First-principles data

When Tc on Si's site in beta-Si3N4 (P63/m) (charge +2, spin 1/2, about Cs symmetry) is calculated with DD-PBE0 on HSE06 geometries, the net spin magnetization summed over all N sites is 0.26 electrons, the net spin magnetization summed over all Si sites is 0.06 electrons and the net spin magnetization summed over all Tc sites is 0.69 electrons.